{"formula": "titanium(III) nitride", "sg": "Fm-3m, #225", "case": "ordered alloy with silicon at a site fraction x = 1/8 on the nitrogen sublattice, neutral Ti8N7Si cell of symmetry Fm-3m, in tension along [100], other stresses relaxed", "xc": "r2SCAN meta-GGA", "smallest titanium–nitrogen separation at maximum stress between atoms that were neighbours at zero strain [angstrom]": 1.97, "largest separation of initially neighbouring titanium and nitrogen atoms at the highest stress reached [angstrom]": 2.51, "smallest titanium–silicon separation at maximum stress between atoms that were neighbours at zero strain [angstrom]": 2.28, "largest separation of initially neighbouring titanium and silicon atoms at the highest stress reached [angstrom]": 2.58}